Calculated properties

Compound, Symmetry, Functional, Remark, Electron band mass [m₀]
LaAlTaNbO8, P2, HSE12, doubtful, 5.28
Hg2Zn3S4Se, I-4m2, DFT-LDA, -, 0.07
CdAl4SbAs3Se, Pm, DFT (PBEsol), -, 0.10
MgZnGeSi2O8, Cm, r2SCAN meta-GGA, -, 0.40